Computed values

Formula & Symmetry & Theory & Remark & AgFeRh4Al2–AgFeRh4Ga2 mixing energy (P4/mmm endmembers as reference) [meV per atom] \\
\hline
AgFeRh4AlGa & I-4m2 & r2SCAN meta-GGA & doubtful: it includes the strain energy of another functional's geometry & -0.902 \\